First-principles data

With r2SCAN meta-GGA, we obtain for AsBrCd2 in P-6m2 (on the lattice of Cd2AsI) a density of states within about 0.2 eV of the Fermi level of 0.196 states/eV per atom and a mean Fermi velocity of 3.781 10⁵ m/s. With WC, we obtain for TiTaRu4 in F-43m (on the lattice of TiTaNi4) a density of states within about 0.2 eV of the Fermi level of 0.996 states/eV per atom. Calculations on ordered NiGe0.5Si0.5 in Pmc2_1 (+3% uniaxial strain along [001]) with DFT (PBE) yield a density of states within about 0.2 eV of the Fermi level of 0.324 states/eV per atom and a uniaxial stress, positive in tension of 3.998 GPa. With WC, we obtain for GdPt2 in Fd-3m a density of states within about 0.2 eV of the Fermi level of 0.437 states/eV per atom and a largest spin moment on one atom of 7.027 μB. Calculations on TaHf2NbSi4 in Pmmm with DFT (PBE) yield a density of states within about 0.2 eV of the Fermi level of 0.498 states/eV per atom. With DFT (PBEsol), we obtain for Ag4CdLa2Tl in P4/mmm a density of states within about 0.2 eV of the Fermi level of 0.679 states/eV per atom. Calculations on ordered W0.5Mo0.5N in P-3m1 (+1% uniaxial strain along [0001]) with optB88-vdW yield a density of states within about 0.2 eV of the Fermi level of 0.477 states/eV per atom, a mean Fermi velocity of 6.917 10⁵ m/s, an energy relative to the unstrained cell of 1.894 meV/atom and a uniaxial stress, positive in tension of 6.013 GPa. With DFT (PBE), we obtain for CuSbSe2 in P3m1 a density of states within about 0.2 eV of the Fermi level of 0.403 states/eV per atom and a mean Fermi velocity of 4.106 10⁵ m/s. With DFT (PBEsol), we obtain for AlInO3 in Pm-3m a density of states within about 0.2 eV of the Fermi level of 0.278 states/eV per atom. With DFT-LDA, we obtain for Mo5Ni in Cmmm (at 7.5 GPa) a density of states within about 0.2 eV of the Fermi level of 0.987 states/eV per atom. Calculations on Cr3InN in Pm-3m with r2SCAN meta-GGA yield a density of states within about 0.2 eV of the Fermi level of 0.985 states/eV per atom. Calculations on Ge3SiSn2 in Imm2 with DFT-LDA yield a density of states within about 0.2 eV of the Fermi level of 0.030 states/eV per atom. With AM05, we obtain for CHfNTi in P4/mmm (+2% biaxial strain in the (001) plane) a density of states within about 0.2 eV of the Fermi level of 0.286 states/eV per atom and a mean Fermi velocity of 6.825 10⁵ m/s. With DFT (PBEsol), we obtain for CoNi3B2 in Fmm2 (+2% uniaxial strain along [001]) a density of states within about 0.2 eV of the Fermi level of 0.759 states/eV per atom, a spin polarisation near the Fermi level of -15.00 %, a largest spin moment on one atom of 0.491 μB, an energy relative to the unstrained cell of 3.869 meV/atom and a uniaxial stress, positive in tension of 7.022 GPa. With SCAN, we obtain for face-centered cubic platinum a density of states within about 0.2 eV of the Fermi level of 1.627 states/eV per atom, a mean Fermi velocity of 4.747 10⁵ m/s, a shear modulus (Hill average) of 35.20 GPa, a Young's modulus (Hill average) of 101.6 GPa, an elastic constant C11 of 346.4 GPa and an elastic constant C12 of 270.2 GPa. Experimentally, it has a shear modulus of 61 GPa (fcc, commercial purity), a Young's modulus of 173 GPa (293 K, 99.9% Pt), a C11 of 346.7 GPa (cubic, single crystal) and a C12 of 254 GPa (fcc). Calculations on MnCoB8 in P2/m (+3% biaxial strain in the (001) plane, other dimensions held) with vdW-DF-cx yield a density of states within about 0.2 eV of the Fermi level of 0.439 states/eV per atom, a spin polarisation near the Fermi level of -2.93 % and a largest spin moment on one atom of 0.562 μB. Calculations on Nb2CSi in Pmmn (on the lattice of Hf2CSi) with r2SCAN meta-GGA yield a density of states within about 0.2 eV of the Fermi level of 0.492 states/eV per atom. With PBE+D3, we obtain for trisodium antimonide in Pmm2 (remark: doubtful) a density of states within about 0.2 eV of the Fermi level of 0.228 states/eV per atom and a mean Fermi velocity of 6.577 10⁵ m/s. Calculations on Al2Au3Pd3 in R-3m with DFT (PBE) yield a density of states within about 0.2 eV of the Fermi level of 0.355 states/eV per atom. With DFT (PBE), we obtain for Ge4PbTi3 in Amm2 (on the lattice of PbSi3Ge4) a density of states within about 0.2 eV of the Fermi level of 0.817 states/eV per atom, a spin polarisation near the Fermi level of 21.15 % and a largest spin moment on one atom of 0.386 μB. With DFT (PBE), we obtain for Ag2InO5Ta in P4mm (at 5 GPa) a density of states within about 0.2 eV of the Fermi level of 0.065 states/eV per atom. With RPBE, we obtain for FeMnNi in P3m1 a density of states within about 0.2 eV of the Fermi level of 1.227 states/eV per atom and a mean Fermi velocity of 2.886 10⁵ m/s. Calculations on Ga2In2N3Sb in P3m1 with DFT-LDA yield a density of states within about 0.2 eV of the Fermi level of 0.167 states/eV per atom. Calculations on AuCdLu6 in Pm-3 with DFT-LDA yield a density of states within about 0.2 eV of the Fermi level of 1.376 states/eV per atom.